Calculated properties

| Formula | Symmetry | Method | Magnetization M [μ_B/atom] |
|---|---|---|---|
| Li3Ba2F7 | P-421m | r2SCAN meta-GGA | 0.00 |
| MgBAsO4 | Pnma | HSE06 hybrid DFT | 0.00 |
| RhNbO4 | I41md | r2SCAN meta-GGA | 0.00 |
| Ca4Ga2As2S3 | P6_3/mmc, hexagonal | r2SCAN meta-GGA | 0.00 |
| RhReAs2Te2 | P-1 | r2SCAN+rVV10 | 0.00 |
| MgHgSn2S4 | I-42m, tetragonal | r2SCAN meta-GGA | 0.00 |
| PbScO2F | P4mm, tetragonal | r2SCAN meta-GGA | 0.00 |
| Li3GeSb3Te7 | R3 | r2SCAN+rVV10 | 0.00 |